compound & system & method & remark & O 1s binding energy shift without final-state effects, relative to the O average in the defect-free film [eV] & initial-state O 1s core-level shift (CLS) from the same atom's binding energy in the pristine structure [eV] \\
\hline
amorphous In-Ga-Zn oxide (In:Ga:Zn = 2:1:3) & O atom (bonded to 1 In, 1 Ga and 1 Zn; 2.98 Å from the defect) (the lower in shift of 2 such) at an O vacancy (charge 0; the missing O was bonded to 3 In and 1 Zn; nearest metals Zn at 1.9 Å, In at 1.9 Å, In at 2.1 Å, In at 2.3 Å and Ga at 3.3 Å) & r2SCAN meta-GGA & not checked against measurements; a learned potential made the glass; with the core hole its sign may differ & -0.04 & 0.01 \\
In-Ga-Zn oxide (amorphous, 3:2:1 metal atomic ratio) & O atom (bonded to 2 In and 1 Ga; to 2 In and 2 Ga without the defect; 2.15 Å from the defect) at an O vacancy (charge +2; the missing O was bonded to 1 In and 2 Ga; nearest metals In at 2.2 Å, Ga at 2.4 Å, Ga at 3.2 Å, In at 3.7 Å and Ga at 3.8 Å) & r2SCAN meta-GGA & not checked against measurements; a learned potential made the glass; without the cell's charged background, about 0.2 eV higher per unit of positive charge; with the core hole its sign may differ & 0.65 & 0.40 \\
a-GaZnO (Ga:Zn = 1:5) & O atom (bonded to 4 Zn; 2.62 Å from the defect) at interstitial H (charge +1; as a hydroxyl; nearest metals Zn at 2.4 Å, Zn at 2.4 Å, Zn at 2.5 Å, Zn at 2.6 Å and Zn at 2.8 Å) & r2SCAN meta-GGA & not checked against measurements; a learned potential made the glass; includes a lasting rearrangement of the glass; without the cell's charged background, about 0.2 eV higher per unit of positive charge; with the core hole its sign may differ & -0.09 & -0.01 \\
a-GaZnO (Ga:Zn = 5:1) & O atom (of a hydroxyl; neighbours Ga at 1.87 Å (which has 4 O), Zn at 2.01 Å (4 O), Zn at 2.19 Å (5 O); H at 1.027 Å; 1.03 Å from the defect) at interstitial H (charge -1; as a hydroxyl; nearest metals Ga at 2.4 Å, Zn at 2.5 Å, Zn at 2.5 Å, Ga at 2.6 Å and Ga at 2.7 Å) & r2SCAN meta-GGA & not checked against measurements; a learned potential made the glass; metals trap two of the electrons; includes a lasting rearrangement of the glass; without the cell's charged background, about 0.2 eV higher per unit of positive charge; with the core hole its sign may differ & 0.59 & 1.49 \\
a-InGaO (In:Ga = 2:1) & O atom (bonded to 4 In; 2.55 Å from the defect) at interstitial H (charge -1; as H on metal; nearest metals In at 1.8 Å, In at 2.0 Å, In at 3.0 Å, In at 3.4 Å and Ga at 3.5 Å) & r2SCAN meta-GGA & not checked against measurements; a learned potential made the glass; usually not the lowest form at this charge; includes a lasting rearrangement of the glass; without the cell's charged background, about 0.2 eV higher per unit of positive charge; with the core hole its sign may differ & -0.25 & -0.31 \\
amorphous Ga-Zn oxide (Ga:Zn = 1:1) & O atom (bonded to 2 Ga and 2 Zn; to 1 Ga and 3 Zn without the defect; 3.33 Å from the defect) at interstitial H (charge +1; as a hydroxyl; nearest metals Zn at 2.5 Å, Ga at 2.5 Å, Ga at 2.5 Å, Ga at 2.6 Å and Zn at 2.8 Å) & r2SCAN meta-GGA & not checked against measurements; a learned potential made the glass; includes a lasting rearrangement of the glass; without the cell's charged background, about 0.2 eV higher per unit of positive charge; with the core hole its sign may differ & -0.38 & 0.20 \\
a-InGaO (In:Ga = 1:5) & O atom (bonded to 1 In and 2 Ga; 3.74 Å from the defect) at interstitial H (charge +1; as a hydroxyl; nearest metals Ga at 2.4 Å, Ga at 2.6 Å, Ga at 2.9 Å, Ga at 2.9 Å and In at 3.1 Å) & r2SCAN meta-GGA & not checked against measurements; a learned potential made the glass; includes a lasting rearrangement of the glass; without the cell's charged background, about 0.2 eV higher per unit of positive charge; with the core hole its sign may differ & -0.08 & -0.03 \\
In-Ga-Zn oxide (amorphous, 1:4:1 metal atomic ratio) & O atom (bonded to 2 In and 1 Ga; 3.60 Å from the defect) at interstitial H (charge -1; as a hydroxyl; nearest metals In at 2.4 Å, Ga at 2.5 Å, Ga at 2.7 Å, In at 2.8 Å and In at 2.8 Å) & r2SCAN meta-GGA & not checked against measurements; a learned potential made the glass; metals trap two of the electrons, and in HSE06 such forms are almost never as stable as charge +1; includes a lasting rearrangement of the glass; without the cell's charged background, about 0.2 eV higher per unit of positive charge; with the core hole its sign may differ & 0.32 & -0.08 \\
a-InZnO (In:Zn = 5:1) & O atom (bonded to 3 In and 1 Zn; 3.94 Å from the defect) at interstitial H (charge -1; as H on metal; nearest metals In at 1.9 Å, In at 1.9 Å, In at 3.1 Å, In at 3.3 Å and Zn at 3.4 Å) & r2SCAN meta-GGA & not checked against measurements; a learned potential made the glass; usually not the lowest form at this charge; without the cell's charged background, about 0.2 eV higher per unit of positive charge; with the core hole its sign may differ & -0.03 & -0.13 \\
non-crystalline InGaZnO$_4$ & O atom (bonded to 1 In, 1 Ga and 2 Zn; 2.68 Å from the defect) at an O vacancy with one H 2.1 Å away (charge -1; as H on metal; the missing O was bonded to 1 Ga and 2 Zn; the metals nearest to the vacant site are Zn at 1.4 Å, Ga at 1.6 Å, Zn at 2.8 Å, Zn at 3.4 Å and Zn at 3.6 Å) & r2SCAN meta-GGA & not checked against measurements; a learned potential made the glass; metals trap two of the electrons, and in HSE06 such forms are almost never as stable as charge +1; without the cell's charged background, about 0.2 eV higher per unit of positive charge; with the core hole its sign may differ & -0.27 & -0.46 \\
amorphous Ga2O3 & O atom (neighbours Ga at 1.80 Å (which has 4 O), Ga at 1.84 Å (4 O), Ga at 2.10 Å (5 O); 2.5 Å from the defect) at an O vacancy (charge 0; the missing O was bonded to 4 Ga; nearest metals Ga at 1.2 Å, Ga at 1.7 Å, Ga at 2.2 Å, Ga at 2.5 Å and Ga at 3.5 Å) & r2SCAN meta-GGA & not checked against measurements; a learned potential made the glass; with the core hole its sign may differ & -0.05 & 0.48 \\
In-Ga-Zn oxide (amorphous, 1:3:6 metal atomic ratio) & O atom (bonded to 2 Ga and 1 Zn; 2.65 Å from the defect) at an O vacancy with one H 3.7 Å away (charge -1; as H on metal; the missing O was bonded to 1 Ga and 3 Zn; the metals nearest to the vacant site are Ga at 1.3 Å, Ga at 1.7 Å, Zn at 2.3 Å, Zn at 3.3 Å and Zn at 3.4 Å) & r2SCAN meta-GGA & not checked against measurements; a learned potential made the glass; metals trap two of the electrons, and in HSE06 such forms are almost never as stable as charge +1; without the cell's charged background, about 0.2 eV higher per unit of positive charge; with the core hole its sign may differ & -0.04 & 0.10 \\